Calculated properties

At the HSE06 hybrid DFT level, Be2Ge (space group Fm-3m) shows a theoretical bandgap of 0.00 eV.
According to HSE06+D3(BJ), C6H5I2N (space group P212121) (-1% biaxial strain in the (010) plane) has a theoretical bandgap of 3.79 eV.
At the HSE06 hybrid DFT level, Na4Co7O16 (space group P21) shows a theoretical bandgap of 1.66 eV.
At the r2SCAN meta-GGA level, CSe2 (space group P42/mnm) shows a theoretical bandgap of 2.49 eV.
According to HSE06 hybrid DFT, CuInOTe (space group P4/nmm) has a theoretical bandgap of 0.00 eV.
According to DFT (PBEsol), Mn3As (space group Pm-3n) has a theoretical bandgap of 0.00 eV.
At the HSE06 hybrid DFT level, Sr2AlTaO6 (space group P4/mmm) (started as P4/mmm (form 2)) shows a theoretical bandgap of 2.48 eV.
At the DFT (PBEsol) level, ordered Mg0.5Cd0.5Y3Al2 (space group P4/mmm) shows a theoretical bandgap of 0.00 eV.